Calculated properties

| Compound | Space group | Case | Method | WF [eV] |
|---|---|---|---|---|
| MgNiGe (100) | Pnma | NSP calculation | r²SCAN | 3.3 |
| TaOs₃ (0001) | P6₃/mmc | - | r²SCAN | 4.8 |
| Ti₂Ge (112) | I4/mcm | - | r²SCAN | 3.8 |
| MnFe4 | Fmmm | (102) surface | r²SCAN | 3.8 |
| HfMnSb₂ (011̄1) | P3̄m1 | - | GGA-PBEsol | 4.3 |
| Zr₂TlC MAX phase (101̄2) | - | - | r²SCAN | 3.2 |
| Ti5TaOs4 | P4/mmm | (110) surface | r²SCAN | 4.6 |
| RbAlP (011̄3) | P3̄m1 | - | r²SCAN | 2.2 |
| In₇Te (110) | Fm3̄m | - | r²SCAN+rVV10 | 4.3 |
| TaTc (210) | Pm3̄m | - | r²SCAN | 4.1 |
| Sc₄PdZn₃ (110) | P4/mmm | - | r²SCAN | 3.8 |
| Heusler Co₂TaGa (110) | - | - | r²SCAN | 4.6 |
| BaIr₂In₃ (310) | Cmcm | - | r²SCAN+rVV10 | 3.7 |
| Zr₄InC₃ (101̄0) | P6₃/mmc | - | r²SCAN | 3.6 |
| beta′-Mg₉Si₅ (101̄2) | - | - | r²SCAN | 4.2 |
| V₅Pt (111̄) | C2/m | - | r²SCAN | 3.9 |
| Hf₆NiGa₂ (101̄0) | P6̄2m | NSP calculation | r²SCAN | 4.1 |
| Fe2Co3Al | P-3m1 | (11-20) surface | r²SCAN | 4.9 |
| Mn8Ge | I4/mmm | (301) surface | r²SCAN | 4.4 |
| La₄In (310) | I4/m | - | r²SCAN | 2.8 |
| Ta₂Be (001) | I4/mcm | - | r²SCAN | 5.0 |
| ThFeCo4 | P-6m2 | (11-21) surface | r²SCAN | 3.8 |
| HfTe (001) | P4/nmm | - | r²SCAN+rVV10 | 3.5 |
| Ni4ZnAl3 | Pmmm | (112) surface, no spin | r²SCAN | 4.9 |